chalcopyrite AgAlTe2, -1.5% biaxial strain in the (100) plane by r²SCAN => direction-averaged hole mass m_h (harmonic mean) 0.324 mₑ, E_strain 2.348 meV/atom, average in-plane stress (tensile positive) -0.822 GPa